Ba2SeTe [R3m]; r2SCAN0; calculated E_gap: 3.59 eV
SrY3Zn2 [P4/mmm], on the lattice of SrCa3Zn2; HSE03+SOC; calculated E_gap: 0.00 eV
ScNi4Cu [F-43m], at 6 GPa; HSE06; calculated E_gap: 0.00 eV
BaSr3O4 [Pm-3m]; N12-SX; calculated E_gap: 4.02 eV
Ga3AlAs4 [P-43m], on the lattice of Ga3AlP4; CAM-B3LYP; calculated E_gap: 4.49 eV [measured: Ga0.75Al0.25As (alloy, F-43m): band gap 1.81 eV (film, 300 K, direct, reflectivity)]
Ta4Ni5Ir3 [C2/m]; r2SCAN; calculated E_gap: 0.00 eV
In2Al3As3P2 [R3m], at 1.5 GPa; r2SCAN+rVV10; calculated E_gap: 1.73 eV
Ba2Cd3AgGe4 [C222]; LDA; calculated E_gap: 0.00 eV
B-type scandia, +0.75% uniaxial strain along [001]; HISS; calculated E_gap: 6.07 eV [measured: unstrained Sc2O3 (Ia-3): band gap 5.7 eV]
O (oxygen) [P42/mnm], at 3 GPa; QSGW; calculated E_gap: 8.52 eV
InBN2 [P-4m2], at 4.5 GPa; PBEsol; calculated E_gap: 0.83 eV
Cu2InGaSe4 [I-4]; PBE0; calculated E_gap: 1.74 eV
PdV [Pm-3m]; HSEsol; calculated E_gap: 0.00 eV
TiNbMo6 [Amm2]; PBEsol; calculated E_gap: 0.00 eV
Mg2SiO4 (magnesium orthosilicate) [I-42d]; HSE06; calculated E_gap: 6.39 eV [measured: Mg2SiO4 (forsterite, Pnma): band gap 8.8 eV (298 K, approximate value)]
AgSbSe [Pnma]; HSE06; calculated E_gap: 0.62 eV
RuCoPbO6 [P312]; HSE06 (remark: doubtful); calculated E_gap: 1.10 eV
GaAl5As6 [C222]; vdW-DF2; calculated E_gap: 1.67 eV
Zn7Se4S2Te [Cm], +5.4% shear strain between [001] and [010]; HSE06; calculated E_gap: 1.83 eV
Zn2GaPN4 [I-4]; r2SCAN; calculated E_gap: 2.87 eV
Ca2AuP [R3m]; evGW0@r2SCAN; calculated E_gap: 0.88 eV
GaAl2Sb3 [Cmc21]; PBEsol; calculated E_gap: 0.60 eV
Ti2ZnGe3 [Amm2]; r2SCAN+SOC; calculated E_gap: 0.00 eV
CuAgAl2Se4 [I-4]; HSE06; calculated E_gap: 2.24 eV